DFT results

Q: What does CCSD(T)//ωB97X-D3(BJ) give for the gas-phase dissociative electron attachment e⁻ + ZnH(NMe2) → ZnH⁻ + NMe2 (remark: not checked against measurements)?
A: The 0 K thermochemical threshold energy is 2.36 eV.

Task: estimate the CCSD(T)//ωB97X-D3(BJ) result for the NH$_2$⁻ + Cu(NH$_2$) fragmentation channel in DEA to gaseous Cu(NH$_2$)$_2$ (remark: not checked against measurements).
Answer: 0 K thermochemical threshold energy 1.92 eV

Q: What does PBE0-D3(BJ)//ωB97X-D3(BJ) give for the gas-phase dissociative electron attachment e⁻ + SiCl2(NH2) → SiCl2⁻ + NH2 (remark: not checked against measurements)?
A: The 0 K thermochemical threshold energy is 1.53 eV.

Task: estimate the PBE0-D3(BJ)//ωB97X-D3(BJ) result for the dissociative (e,2e) reaction of gas-phase CrO$_2$(OH)$_2$ leading to neutral CrO(OH)$_2$ and the O⁺ ion (remark: not checked against measurements; the double hybrid and the other functionals disagree).
Answer: 0 K thermochemical threshold energy 17.83 eV